First-principles data

Calculations on YRh3Sn2 [P6mm] with r2SCAN yield an imaginary dielectric function ε2 (interband only) at 0.5 eV of 29, an imaginary dielectric function ε2 (interband only) at 0.75 eV of 24, an imaginary dielectric function ε2 (interband only) at 1 eV of 46, an imaginary dielectric function ε2 (interband only) at 1.25 eV of 30, an imaginary dielectric function ε2 (interband only) at 1.5 eV of 22 and an imaginary dielectric function ε2 (interband only) at 2 eV of 13.